Calculated properties

| crystal | space group | functional | result |
|---|---|---|---|
| monoclinic Fr5I2Cl3 | C2/m | r2SCAN+rVV10 | formation enthalpy -1.99 eV atom⁻¹ |
| tetragonal AgPt6Nb | P4/mmm | DFT (r2SCAN) | ε″ (interband, 3 eV) 19; ε″ (interband, 5 eV) 6.3 |